Computed values

Mn2CoNi intermetallic (Pm-3m, no. 221)
functional: r2SCAN
net moment: 2.3 μB/atom

barium manganese oxide BaMnO2 (Cmce, no. 64)
functional: r2SCAN+U
largest atomic moment: 3.83 μB
magnetisation: 0.00 T
lead of parallel spins over the best other order: -183 meV per magnetic atom